Calculated properties

Compound; Symmetry; System; Theory; Remark; Result
CCHCCHCC* → CCHCC* + CHC* on Ru(10-15); -; -; rev-vdW-DF2; not checked against measurements; ΔE of reaction with adsorbates at infinite separation -0.54 eV
Co; Fm-3m, #225; vacancy-trapped nitrogen, FM state, N 5-fold coordinated to Co, vacancy formation energy included, N chemical potential from N2(g); r2SCAN on rescaled RPBE geometries; "not checked against measurements; this functional tends to overestimate metals' moments"; "solution energy E_sol excluding zero-point energy 2.23 eV; energy of solution E_sol corrected for zero-point vibrations using RPBE frequencies 2.25 eV"
Si(100)-(2×1), with one Cl on each dimer atom; -; reaction GeH4 → GeH3* + H* (opening one of the surface's Si-Si bonds), 1.18 nm² cell, gas at 10 Pa; transition-state theory on rev-vdW-DF2//r2SCAN+rVV10; "this method missed its lab check on sticking probabilities; an approximate top, which may be no true saddle; the product can fall back, so it assumes a further step that takes 1 s"; "log10 of the net turnover frequency in s⁻¹ at 150 °C, neglecting competing reactions -20.4; log10 of the net turnover frequency in s⁻¹ at 250 °C, neglecting competing reactions -16.4; log10 of the net turnover frequency in s⁻¹ at 350 °C, neglecting competing reactions -15.4; log10 of the net turnover frequency in s⁻¹ at 450 °C, neglecting competing reactions -14.8"
Mo(PF3)6 on O/Mo(110) at an O precoverage of 6.8 atoms/nm²; -; cell cross-section 1.75 nm^2; r2SCAN+rVV10//rev-vdW-DF2; the same calculation in rev-vdW-DF2 missed its lab check on clean surfaces; "adsorption energy (negative values indicate binding) -0.87 eV; adsorption energy relative to that on the clean surface (positive = destabilized) -0.21 eV"
thermal ALD of IrSi on Si-terminated IrSi(011) (axes b < a < c) from IrCl3, then SiH3CH3; -; doses: 10 Pa for 2 s then 100 Pa for 10 s, with 5 s purges; a mean-field microkinetic model on rev-vdW-DF2 (worse than guessing on published processes); "this model missed its lab check; growth from the precursor alone may be false; some by-products' volatility is assumed; saturation is unsure, as dense layers rebuild the surface; by-products leave only because the model's crowding weakens their binding; unlimited, CVD-like growth from an endless supply of gas, off the film's composition, with solid C favoured; growth may be false, as a reactant would probably just condense"; "net Ir GPC at 200 °C 4.6 atoms/nm²; net Si GPC at 200 °C 1.1 atoms/nm²"
Sb substituting for Si at the coincidence interface of tetragonal MoSi2(110) with Si-terminated 3C-SiC(111); -; one solute atom per 0.71 nm², matched at 4:9 surface cells, rotated by 0.1°, SiC strained by -2% and -2.3%; DFT-PBEsol; "not checked against measurements; an idealized interface, with no sites tried inside the SiC"; segregation energy at the most stable site, relative to a substitutional site in bulk MoSi2 (negative = favorable segregation) -1.03 eV
formation of CH4* and Al* from Al(CH3)* and H* on the Al-terminated RuAl (100) facet; -; -; harmonic transition-state theory on rev-vdW-DF2; this method missed its lab check on barriers; lg(k_rev/s⁻¹) at 300 °C, site-normalised, unit coverages -2.8
monoclinic Ga2O3; -; Mn_Ga center, 6-fold O-coordinated Ga site, mean distance 2.00 Å, total magnetic moment 3 μB for q = +1 and 4 μB for q = 0; HISS; "the host also self-traps holes; such values missed their lab check"; "photon energy of vertical emission on hole capture at charge 0, if radiative 0.94 eV; vertical excitation energy from the VBM to the defect level, initial charge state +1 3.77 eV"
Ta; Im-3m; Ca on Ta's site at the coherent twin boundary on (112), after sliding sideways from the ideal structure; RPBE on r2SCAN geometries; "not checked against measurements; the reference site may not be converged"; ΔE_seg (site adjacent to the fault plane, nearest position, negative = segregation favored) -0.227 eV
amorphous indium gallium zinc oxide with an atomic ratio of In:Ga:Zn = 3:1:1; -; "In atom (neighbours O at 2.06, 2.09, 2.14, 2.21 and 2.35 Å; nearest metal Ga at 2.92 Å; 2.71 Å from the defect) at an O vacancy (charge +1; the missing O was bonded to 3 In and 1 Zn; nearest metals In at 2.1 Å, In at 2.3 Å, Zn at 2.6 Å, In at 2.7 Å and Zn at 2.9 Å)"; DFT (r2SCAN); "a learned potential made the glass; it may ionize in a larger cell; this form is never the stable one in HSE06"; "atomic s spin population ρ_s in the PAW sphere 0.008 electrons; p-projected spin density integrated over the atomic PAW sphere 0.001 electrons; net spin of d character in the atom's projector augmented-wave sphere 0.001 electrons"
V2B3; Cmcm, #63; (001) single crystal, transport along [100], fully diffuse surface scattering (p = 0); r2SCAN + a Boltzmann size-effect model; "not checked against measurements; its bulk resistivity comes from a calculation that missed its lab check"; "ρ(295 K) of a square wire, w = h = 5 nm 35.8 μΩ-cm; ρ(295 K) of a square wire, w = h = 10 nm 24.0 μΩ-cm; ρ(295 K) of a square wire, w = h = 20 nm 18.1 μΩ-cm"
Ge-doped polar orthorhombic Hf0.5Zr0.5O2 (Pca2₁) with Ge on 6.25% of cation sites; -; (001) layer biaxially strained by -1%, one Hf15Zr15Ge2O64 quasirandom cell, no configurational averaging; r2SCAN+rVV10; -; "effective number of nearest neighbors of Ge 5.7; mean interatomic distance from Ge to its bonded neighbors 1.924 Å; effective number of nearest neighbors of Hf 6.6; mean interatomic distance from Hf to its bonded neighbors 2.116 Å; effective number of nearest neighbors of Zr 6.6; mean interatomic distance from Zr to its bonded neighbors 2.133 Å"
Hf(NEtMe)4 adsorbed on TiN(111), with a full layer of O in the places of the next N, and H on one O in three; -; molecular adsorption, coverage 0.62 nm⁻²; rev-vdW-DF2; "not checked against measurements; an idealized termination; at best metastable, as a reacted form is lower in r2SCAN+rVV10"; E_ads (negative for stable adsorption) -0.95 eV
the gas-phase reaction B(OMe)3 + H2S → B(OMe)2(SH) + MeOH; -; -; ωB97M-V//PBE0-D3(BJ); not checked against measurements; "ΔH_rxn at 298 K 70.0 kJ mol⁻¹; Gibbs free energy change of the reaction at 298 K and 1 bar 64 kJ mol⁻¹; Gibbs free energy change of the reaction at 500 K and 1 bar 59 kJ mol⁻¹; Gibbs free energy change of the reaction at 700 K and 1 bar 54 kJ mol⁻¹"
amorphous In-Ga-Zn oxide (In:Ga:Zn = 10:1:1); -; "In atom (bonded to 6 O; 2.63 Å from the defect) at interstitial H (charge -1; as a hydroxyl; nearest metals In at 2.6 Å, In at 2.7 Å, In at 2.7 Å, In at 2.8 Å and In at 2.9 Å)"; LAK on r2SCAN geometries; "such values missed their lab check, which had only other elements; a learned potential made the glass; it may ionize in a larger cell; metals trap two of the electrons, and in HSE06 such forms are almost never as stable as charge +1"; C_Q(¹¹⁵In) 76 MHz
amorphous AlN network; -; reaction Al-N + NH3 → Al-NH2 + H-N of one molecule with one Al-N bond, at one 2.06 Å bond picked for a low transition state, with the attacked Al bonded to 5 N, and the leaving N to 4 Al at angles of 99°, 116° and 137° to the bond, in the product; r2SCAN+rVV10; "a learned potential made the glass; other bonds change too"; "d(Al–N) between the attacked and leaving atoms 2.70 Å; distance from the molecule-derived N to the attacked Al site 2.27 Å; distance between the N of the molecule and the transferred H 1.66 Å; distance d(N–H) between the leaving and transferred atoms 1.03 Å"
amorphous indium gallium zinc oxide with an atomic ratio of In:Ga:Zn = 2:1:2; -; "O atom (bonded to 2 In and 1 Ga; 3.17 Å from the defect) at an O vacancy (charge +2; the missing O was bonded to 1 In and 3 Zn; nearest metals Zn at 1.8 Å, Zn at 2.7 Å, In at 3.1 Å, Zn at 3.5 Å and Ga at 3.6 Å)"; LAK on r2SCAN geometries; "such values missed their lab check; a learned potential made the glass; includes a lasting rearrangement of the glass"; C_Q (e²qQ/h) of ¹⁷O 3.81 MHz
bare monoclinic HfO2(-111) slab; -; one impact of a neutral 25 eV He atom, incident along the normal, aimed at a point 0.1 Å from the highest Hf atom, on a line that passes 1.69 Å from O at the top and 0.10 Å from Hf 0.9 Å below the top, slab at 0 K; r2SCAN molecular dynamics; one trajectory, not a mean; "final kinetic energy of the remaining atoms after 96 fs 0.47 eV; ΔPE at the last time step (96 fs) 1.65 eV; heat carried away to the surrounding material via damping during the entire 96 fs simulation 0.01 eV"
diamond-cubic Si (Fd-3m) with 3.12% of its atoms replaced by B (1.5×10²¹ cm⁻³); -; periodically repeated neutral dopants, lattice constants fixed at the undoped r2SCAN values, no SOC; TASK on r2SCAN geometries; not checked against measurements; "energy shift of the top of the valence band on doping, with the cores of the host atoms lined up 0.168 eV; spectral weight retained by the valence band edge 99 %; B character of the VBM 4.3 %; E_C(doped) − E_C(undoped) with the host cores aligned 0.146 eV; fraction of spectral weight preserved at the conduction band edge 99 %; B share of the CB edge 1.3 %"
Ge; Fd-3m, #227; H on an interstitial site at the Shockley partial with a 90° angle between Burgers vector and dislocation line, Burgers vector 1/6⟨112⟩, line along ⟨110⟩, glide plane (111), core structure: glide set, with the double-period reconstruction, one defect per 16.1 Å of line; HSE06 on r2SCAN geometries; "the same calculation in r2SCAN missed its lab check in Si; an electronic state is unsure"; "binding energy to the dislocation (positive = attractive) at a Fermi level 0.04 eV above the VBM 0.45 eV; binding energy to the dislocation (positive = attractive) at a Fermi level 0.61 eV above the VBM 0.76 eV"
electron-impact cracking of BBr3(CO) gas to BBr2(CO)⁺ + Br + 2e⁻; -; -; PBE0-D3(BJ)//ωB97X-D3(BJ); not checked against measurements; minimum energy thermochemically required for the reaction at 0 K 10.65 eV
wurtzite GaN with Sc on 25% of the cation sites, with the dopants confined to every second basal plane; -; stress-free, Ga36Sc12N48 cell; r2SCAN+rVV10; not checked against measurements; "low-frequency dielectric constant for E ⊥ c, clamped cell 10.58; static dielectric constant parallel to c at constant strain, ε_∥^S 11.84"
gas-phase ion-pair formation e⁻ + MoCp2Cl → MoCp2⁺ + Cl⁻ + e⁻; -; -; ωB97M-V//ωB97X-D3(BJ); not checked against measurements; minimum energy thermochemically required for the reaction at 0 K 5.77 eV
gas-phase reaction TiF(OMe)3 → Ti(OMe)3 + F; -; -; a collision-limit estimate on CCSD(T)//PBE0-D3(BJ); not checked against measurements; "upper limit of log10 k∞ (k∞ in s⁻¹) at 200 °C -43.1; upper limit of log10 k∞ (k∞ in s⁻¹) at 300 °C -32.2; upper limit of log10 k∞ (k∞ in s⁻¹) at 400 °C -24.6"
the gas-phase dissociative electron attachment e⁻ + SiCpCl2 → SiCpCl⁻ (rearranged) + Cl; -; -; ωB97M-V//ωB97X-D3(BJ); not checked against measurements; minimum energy thermochemically required for the reaction at 0 K 2.02 eV
Si-terminated TaSi2(10-12) slab with one W atom substituted for Si in its uppermost atomic plane; -; -; rev-vdW-DF2; this method missed its lab check on pure metals; "reaction energy ΔE for host + W(s) → W-substituted host + Si(s) 3.04 eV; segregation energy E_seg with respect to the same type of site at a depth of 4.2 Å (negative if this site is favoured) 0.71 eV"
unmodified copper (111); -; ordered monolayer of the thiol C11H24OS (R-SH → RS* + ½ H2, R = 11-hydroxyundecyl), 4.55 molecules per square nanometre, with 1 in the computational cell; rev-vdW-DF2; "this kind of calculation missed its lab check; without the metal adatoms that real thiolates bind; such tilts were far too large"; tilt angle of the tails relative to the surface normal 39 °
H-substituted SnO2 (P42/mnm, O-site dopant fraction x = 3.12%, N_H = 1.7×10²¹ cm⁻³); -; periodically repeated neutral dopants, lattice constants fixed at the undoped r2SCAN values, no SOC; HSE06 on r2SCAN geometries; not checked against measurements; "ratio of free-electron concentration to dopant concentration 1; calculated undoped host band gap 2.827 eV"
Pt2Si; I4/mmm, #139; V_Si center; DFT (r2SCAN); -; Ω_rel (supercell size: 96 sites) -9.4 Å³
(101)-oriented α-cristobalite SiO2 with 4.9 single surface silanol groups per square nanometer; -; "etch step (*O)3Hf(OH) + HCl(g) → (*O)3HfCl + H2O(g) (HCl replacing OH; Hf in place of the reacting Si atom), supercell cross-section 1.63 nm²"; RPBE//r2SCAN+rVV10; "r2SCAN+rVV10 missed its lab check on barriers; a higher saddle may lie on the way; the saddle covers only a later part of the step"; "forward barrier from the starting geometry of the path 0.40 eV; ΔE‡ measured from the separated reactants -0.56 eV; overall reaction barrier, taken as the greatest climb from any state to a later one on the energy profile including desorption 0.53 eV"
encounter complex for gas-phase conversion of CuCl and SiH(CH3)3 into CuH and SiCl(CH3)3 by ligand exchange; -; calculated as a singlet; ωB97M-V//ωB97X-D3(BJ); not checked against measurements; enthalpy relative to the separated reactants at 298 K -110.7 kJ mol⁻¹
ScSi; Cmcm; interstitial N; DFT (r2SCAN); -; "Ω_rel (supercell size: 192 sites) 4.0 Å³; nearest defect atom–Si distance 1.95 Å; QTAIM charge of the N defect atom -1.90 e"